First-principles data

C14H10BrNS (space group P-1) was studied in r2SCAN+rVV10 shifted to the HSE06 gap, where its refractive index at long wavelengths equals 1.89, its electronic permittivity equals 3.56, its refractive index at 589 nm equals 1.95, its birefringence at long wavelengths equals 0.199, its birefringence at 589 nm equals 0.230 and its Abbe number equals 19.
Within r2SCAN shifted to the HSE06 gap, Eu2MgWO6 (space group I4/m) is found to have a refractive index at long wavelengths of 2.82, an electronic permittivity of 7.93, a refractive index at 589 nm of 1.18, a birefringence at long wavelengths of 0.095, a birefringence at 589 nm of 0.088 and an onset of direct absorption at 1 per μm of 1.33 eV.
Within r2SCAN+U shifted to the HSE06 gap, trigonal F9 Ni2 Pb1 Rb3 (space group P3̄m1, no. 164) is found to have a refractive index at long wavelengths of 1.59, an electronic permittivity of 2.53, a refractive index at 589 nm of 1.61, a birefringence at long wavelengths of 0.006, a birefringence at 589 nm of 0.006 and a Abbe number of 48.
C4H7N3O2 (space group P21/c) was studied in r2SCAN+rVV10 shifted to the HSE06 gap, where its refractive index at long wavelengths equals 1.74, its electronic permittivity equals 3.04, its refractive index at 589 nm equals 1.78, its birefringence at long wavelengths equals 0.381, its birefringence at 589 nm equals 0.429 and its Abbe number equals 25.
BaAgNpO5 (space group C2/c) was studied in r2SCAN shifted to the HSE06 gap+SOC, where its refractive index at long wavelengths equals 2.15, its electronic permittivity equals 4.63, its refractive index at 589 nm equals 2.37, its birefringence at long wavelengths equals 0.079, its birefringence at 589 nm equals 0.183 and its onset of direct absorption at 1 per μm equals 2.27 eV.
Within r2SCAN shifted to the HSE06 gap, orthorhombic In2 Np1 O8 Sc1 (space group Cmmm, no. 65) is found to have a refractive index at long wavelengths of 2.19, an electronic permittivity of 4.78, a refractive index at 589 nm of 2.30, a birefringence at long wavelengths of 0.173, a birefringence at 589 nm of 0.184 and an onset of direct absorption at 1 per μm of 2.52 eV.
Within r2SCAN+rVV10 shifted to the HSE06 gap, C10H8I3N2Sb (space group P-1) is found to have a refractive index at long wavelengths of 2.15, an electronic permittivity of 4.61, a refractive index at 589 nm of 2.33, a birefringence at long wavelengths of 0.208, a birefringence at 589 nm of 0.319 and an onset of direct absorption at 1 per μm of 2.43 eV.
rhombohedral Ac2 Br2 Pb1 (space group R3̄m, no. 166) was studied in r2SCAN+rVV10 shifted to the HSE06 gap, where its refractive index at long wavelengths equals 3.21, its electronic permittivity equals 10.3, its refractive index at 589 nm equals 2.79, its birefringence at long wavelengths equals 0.660, its birefringence at 589 nm equals 0.924 and its onset of direct absorption at 1 per μm equals 0.92 eV.
Within r2SCAN+rVV10 shifted to the HSE06 gap, orthorhombic Cs1 Hg1 Sb1 Te3 (space group Cmc2₁, no. 36) is found to have a refractive index at long wavelengths of 3.54, an electronic permittivity of 12.5, a refractive index at 589 nm of 4.19, a birefringence at long wavelengths of 0.884, a birefringence at 589 nm of 1.080 and an onset of direct absorption at 1 per μm of 1.04 eV.
orthorhombic Ag1 La1 Sr1 Te3 (space group Cmcm, no. 63) was studied in r2SCAN+rVV10 shifted to the HSE06 gap, where its refractive index at long wavelengths equals 2.80, its electronic permittivity equals 7.85, its refractive index at 589 nm equals 3.23, its birefringence at long wavelengths equals 0.025, its birefringence at 589 nm equals 0.117 and its onset of direct absorption at 1 per μm equals 2.02 eV.
Within r2SCAN+rVV10 shifted to the HSE06 gap, monoclinic CH₃NH₃SnI₃ (space group Pm, no. 6) is found to have a refractive index at long wavelengths of 2.68, an electronic permittivity of 7.18, a refractive index at 589 nm of 2.98, a birefringence at long wavelengths of 0.207, a birefringence at 589 nm of 0.078 and an onset of direct absorption at 1 per μm of 0.86 eV.
rhombohedral Sb3 Sc1 Te6 (space group R3̄m, no. 166) was studied in r2SCAN+rVV10 shifted to the HSE06 gap, where its refractive index at long wavelengths equals 4.64, its electronic permittivity equals 21.5, its refractive index at 589 nm equals 5.59, its birefringence at long wavelengths equals 0.444, its birefringence at 589 nm equals 0.099 and its onset of direct absorption at 1 per μm equals 1.30 eV.